1. TaWS3Te [Cm]: rVV10 bulk modulus 46 GPa
2. CaCu2GeSe4 [I-42m], (100) surface, 15.2 Å film: DFT-r2SCAN surface energy 0.6 J/m2